Within r2SCAN, Pt on In's site in InAl7N8 (Cm) (an ordered alloy) (remark: this charge state isn't settled) is found to have a d$_{NN}$(Pt–N) at q = +1 of 2.02 Å and a magnitude of the Pt displacement from its lattice site for defect charge +1 of 0.06 Å.